alpha-NaOH, shear strain of +3.6% between the [100] and [010] directions / GGA-PBE / mean distance to the nearest neighbour 1.426 Å / shortest distance from O to its first shell of neighbours 0.973 Å / longest distance from O to its first shell of neighbours 0.973 Å
Fe$_{2}$PtNi$_{5}$ in P4/mmm, +1% strain along [001], no Poisson relaxation / GGA-PBEsol / mean distance to the nearest neighbour 2.487 Å / shortest distance from Ni to its first shell of neighbours 2.474 Å / longest distance from Ni to its first shell of neighbours 2.579 Å
Li$_{2}$TaNbO$_{6}$ in R3, -3% strain along [0001], no Poisson relaxation / GGA-PBEsol / mean distance to the nearest neighbour 1.924 Å / shortest distance from Li to its first shell of neighbours 2.004 Å / longest distance from Li to its first shell of neighbours 2.255 Å
α-BiF$_{3}$, initial space group: Fm-3m / GGA-PBEsol (remark: doubtful) / mean distance to the nearest neighbour 2.465 Å / shortest distance from Bi to another atom 2.465 Å
CuGa$_{5}$S$_{8}$ in P$\bar{4}$2m / GGA-PBEsol (remark: doubtful) / mean distance to the nearest neighbour 2.286 Å / mean distance from the S site to its 3 nearest neighbours 2.308 Å
RuIr$_{5}$ in C2/m, -3.6% strain along [001], no Poisson relaxation / r²SCAN / mean distance to the nearest neighbour 2.633 Å / shortest distance from Ru to its first shell of neighbours 2.631 Å / longest distance from Ru to its first shell of neighbours 2.717 Å
Sr$_{2}$CuO$_{4}$ in I4/mmm, +3% strain along [001], no Poisson relaxation / LDA / mean distance to the nearest neighbour 2.090 Å / shortest distance from Cu to its first shell of neighbours 1.896 Å / longest distance from Cu to its first shell of neighbours 1.933 Å
PtPd$_{3}$Ni$_{2}$Si$_{3}$ in Amm2, +2% strain along [001], no Poisson relaxation / GGA-PBEsol / mean distance to the nearest neighbour 2.369 Å / shortest distance from Pt to its first shell of neighbours 2.386 Å / longest distance from Pt to its first shell of neighbours 2.456 Å
La$_{3}$ReO$_{8}$ in Cmcm, shear strain of +3.38% between the [010] and [100] directions / GGA-PBEsol / mean distance to the nearest neighbour 2.072 Å / shortest distance from Re to its first shell of neighbours 1.839 Å / longest distance from Re to its first shell of neighbours 1.950 Å
Ni$_{2}$Al$_{3}$ in P$\bar{3}$m1, lattice parameters set to Pt$_{2}$Al$_{3}$ values / GGA-PBE / mean distance to the nearest neighbour 2.566 Å / mean distance from the Ni site to its 11 nearest neighbours 2.686 Å
Mn$_{3}$BN$_{3}$ in P4/mmm, lattice parameters set to Zn$_{3}$BN$_{3}$ values / GGA-PBEsol / mean distance to the nearest neighbour 1.830 Å / mean distance from the Mn site to its first shell of neighbours 2.161 Å
RuCu$_{2}$Co$_{2}$ in I4/mmm, lattice parameters set to RuRh$_{2}$Co$_{2}$ values / GGA-PBEsol / mean distance to the nearest neighbour 2.516 Å / mean distance from the Cu site to its 12 nearest neighbours 2.628 Å
SnGeSb$_{4}$Se$_{8}$ in Cm, +1.5% strain along [100], no Poisson relaxation / GGA-PBE / mean distance to the nearest neighbour 2.666 Å / shortest distance from Sb to its first shell of neighbours 2.627 Å / longest distance from Sb to its first shell of neighbours 3.488 Å
Pb$_{3}$Sn$_{2}$S$_{5}$ in C2/m, shear strain of +3.38% between the [100] and [010] directions / r²SCAN / mean distance to the nearest neighbour 2.820 Å / longest distance from Sn to its first shell of neighbours 3.278 Å
zeta-Nb$_{2}$O$_{5}$ / GGA-PBE (remark: doubtful) / mean distance to the nearest neighbour 1.864 Å
Ba$_{2}$SnTiO$_{6}$ in P4/mmm, under biaxial strain of +1% in the (110) plane, other dimensions fixed / GGA-PBEsol / mean distance to the nearest neighbour 2.174 Å / shortest distance from Ba to its first shell of neighbours 2.835 Å / longest distance from Ba to its first shell of neighbours 2.932 Å
VSn$_{2}$S$_{6}$ in P$\bar{3}$m1, -3% strain along [11$\bar{2}$0], no Poisson relaxation / PBE+D3(BJ) / mean distance to the nearest neighbour 2.485 Å / shortest distance from S to its first shell of neighbours 2.400 Å / longest distance from S to its first shell of neighbours 2.552 Å
Bi$_{3}$Sb$_{3}$SeS$_{2}$Te$_{6}$, nanosheet, in-plane ε$_{xx}$ = ε$_{yy}$ = -1.6% / LDA / mean distance to the nearest neighbour 2.892 Å / height between the outermost atoms 7.426 Å / shortest distance from Sb to its first shell of neighbours 2.945 Å / longest distance from Sb to its first shell of neighbours 3.109 Å
MgPb4Se3Te2 in Cm, +2.25% shear strain between [100] and [010] / GGA-PBE / mean distance to the nearest neighbour 2.932 Å / shortest distance from Te to its first shell of neighbours 3.020 Å / longest distance from Te to its first shell of neighbours 3.430 Å
CrNiBr$_{6}$, nanosheet / GGA-PBEsol / mean distance to the nearest neighbour 2.435 Å / height between the outermost atoms 2.801 Å / lattice constant a 6.218 Å / mean distance from the Ni site to its 6 nearest neighbours 2.431 Å
Ag$_{3}$Cu$_{2}$NiSn$_{2}$ in Pmm2, under biaxial strain of -1.5% in the (010) plane, other dimensions fixed / GGA-PBEsol / mean distance to the nearest neighbour 2.680 Å / shortest distance from Ni to its first shell of neighbours 2.621 Å / longest distance from Ni to its first shell of neighbours 2.879 Å
CdHgBe$_{2}$Se$_{4}$ in P3m1, lattice parameters set to CdHgBe$_{2}$S$_{4}$ values / GGA-PBE / mean distance to the nearest neighbour 2.242 Å / mean distance from the Se site to its first shell of neighbours 2.272 Å
GeBi$_{2}$Se$_{2}$Te$_{2}$, nanosheet / rVV10 / mean distance to the nearest neighbour 2.957 Å / height between the outermost atoms 11.18 Å / lattice constant a 4.251 Å / mean distance from the Bi site to its 6 nearest neighbours 3.138 Å
Ge3Si5 in Pmm2, +4.5% biaxial strain in the (001) plane, other dimensions held / GGA-PBEsol / mean distance to the nearest neighbour 2.451 Å / shortest distance from Ge to its first shell of neighbours 2.472 Å / longest distance from Ge to its first shell of neighbours 2.487 Å